Simulation summary

OH-terminated a-WO₃ (4.1 OH/nm²) as a model for tungsten native oxide, inhibitor layer of butanethiol (bound by BuSH + OH* → C4H9S* + H2O), supercell area of 1.46 nm² by optB88-vdW//r2SCAN+rVV10 (remark: r2SCAN+rVV10 missed its lab check on layers' densities and losses; one patch of a glass that a learned potential made; this layer may not form) -> reaction energy per added molecule (from 0 to 0.7 per nm²) -0.24 eV, reaction energy per added molecule (from 0.7 to 1.4 per nm²) -0.19 eV, reaction energy per added molecule (from 1.4 to 2 per nm²) -0.06 eV, reaction energy per added molecule (from 2 to 2.7 per nm²) 0.18 eV, reaction energy per added molecule (from 2.7 to 3.4 per nm²) 0.14 eV
clean tungsten (110) surface, inhibitor layer of dichlorodimethylsilane (bound by SiMe2Cl2 → SiC2H6* + 2 Cl*), supercell area of 1.48 nm² by RPBE//r2SCAN+rVV10 (remark: r2SCAN+rVV10 missed its lab check on layers' densities and losses; its electronic state is in doubt) -> reaction energy per added molecule (from 0 to 0.7 per nm²) -1.52 eV, reaction energy per added molecule (from 0.7 to 1.3 per nm²) -1.44 eV, reaction energy per added molecule (from 1.3 to 2 per nm²) -0.76 eV, reaction energy per added molecule (from 2 to 2.7 per nm²) 2.28 eV
clean molybdenum (110) surface, inhibitor layer of acetone (bound by acetone → C3H5O* + ½ H2), supercell area of 1.54 nm² by optB88-vdW//r2SCAN+rVV10 (remark: r2SCAN+rVV10 missed its lab check on layers' densities and losses) -> reaction energy per added molecule (from 3.9 to 4.6 per nm²) -0.39 eV, reaction energy per added molecule (from 4.6 to 5.2 per nm²) -0.11 eV
clean TiN(100), inhibitor layer of diethyl sulfide (bound by Et2S → C2H5S* + C2H5*), supercell area of 1.78 nm² by optB88-vdW//r2SCAN+rVV10 (remark: r2SCAN+rVV10 missed its lab check on layers' densities and losses; its electronic state is in doubt) -> reaction energy per added molecule (from 2.2 to 2.8 per nm²) -0.42 eV
bare α-Al₂O₃(0001) slab, ordered monolayer of the carboxylic acid C13H26O2 (R-COOH → RCOO* + H*, R = dodecyl, H* on a surface anion) by BEEF-vdW on rev-vdW-DF2 geometries (remark: not checked against measurements; a small difference, which magnifies errors) -> reaction energy per added molecule (on going from 2.56 to 3.41 per nm², negative if favourable) -3.2 eV, reaction energy per added molecule (on going from 3.41 to 5.11 per nm², negative if favourable) -1.6 eV
clean anatase TiO₂(101) surface, ordered monolayer of the thiol C11H24OS (R-SH → RS* + H*, R = 11-hydroxyundecyl, H* on a surface anion) by rev-vdW-DF2 (remark: not checked against measurements; a small difference, which magnifies errors; at one density or more, protons moved, so the layer isn't quite the equation's product) -> reaction energy per added molecule (on going from 2.58 to 3.45 per nm², negative if favourable) -1.5 eV, reaction energy per added molecule (on going from 3.45 to 5.17 per nm², negative if favourable) -1.8 eV
low-cristobalite SiO₂(101) carrying 4.9 surface-bound Cl per nm², inhibitor layer of aniline (bound by aniline + Cl* → C6H6N* + HCl), supercell area of 1.63 nm² by rev-vdW-DF2//r2SCAN+rVV10 (remark: r2SCAN+rVV10 missed its lab check on layers' densities and losses; this layer may not form) -> reaction energy per added molecule (from 3.7 to 4.3 per nm²) -0.06 eV, reaction energy per added molecule (from 4.3 to 4.9 per nm²) -0.06 eV
β-Si₃N₄(0001) with 6.0 OH/nm² and 6.0 NH/nm², inhibitor layer of (dimethylamino)trimethylsilane (bound by SiMe3(NMe2) + H* → SiC3H9* + C2H7N), supercell area of 1.50 nm² by optB88-vdW//r2SCAN+rVV10 (remark: r2SCAN+rVV10 missed its lab check on layers' densities and losses; the slab has a lower form) -> reaction energy per added molecule (from 0 to 0.7 per nm²) -1.08 eV, reaction energy per added molecule (from 0.7 to 1.3 per nm²) -1.15 eV, reaction energy per added molecule (from 1.3 to 2 per nm²) -1.19 eV, reaction energy per added molecule (from 2 to 2.7 per nm²) -0.12 eV